Calculations on the hexagonal Ni5Si3 (10-10) surface (P63/mcm) (spin-paired calculation) with r2SCAN yield a surface energy γ of 1.7 J/m².

Calculations on the (001) surface of V20FeSi4C7 (Cmm2) with r2SCAN yield a surface energy γ of 2.8 J/m².